Computed values

Q: What does r²SCAN give for the epsilon-FeSi(100) surface (#198) (remark: on the second side of (100), C next to Fe, H to Fe and Si)?
A: The energy of CH4's fragments side by side in r2SCAN is 0.65 eV.

Q: What does HSE give for triclinic Na13Nb4O17 (#2)?
A: The computed least direct gap is 2.90 eV.

Task: estimate the r²SCAN result for monoclinic Sr15Ag4O24 (#3).
Answer: density 5.40 g/cm³, energy above competing phases 82 meV/atom and cohesive energy 4.59 eV/atom

Q: What does r²SCAN+U give for tetragonal Li2MnZrO4 (#119)?
A: The volume is 10 Å³/atom.

Q: What does r²SCAN give for orthorhombic ScSi (#62)?
A: The formation energy is -0.9 eV/atom.

Q: What does r²SCAN give for Sr6GeAsN2 (Pmn21)?
A: The density is 4.36 g/cm³, the energy above competing phases is 34 meV/atom, the cohesive energy is 3.58 eV/atom and the states at Fermi level is 0.63 per eV per atom.

Q: What does revTPSS give for tetragonal HfNTe (#129)?
A: The formation energy is -1.0 eV/atom.

Q: What does r²SCAN+D4 give for monoclinic V2O5 (#12)?
A: The shear modulus is 19 GPa and the Young's modulus is 48 GPa.